Formula & Space group & System & Theory & Result \\
\hline
Co9RhIr2 & P-62m & - & PET-OMat-S (machine-learned potential) & volume 12.0 Å³ per atom \\
GaInTeSe & Ima2 & - & PET-OMAD-S (machine-learned potential) & volume 26.7 Å³ per atom \\
Fe3Ge & Pm-3m & (111) surface, 6.3 Å film & PBE & work function 4.70 eV \\
GaIn4As5 (010) & Imm2 & 10.8 Å film & PBE & electron affinity 4.30 eV \\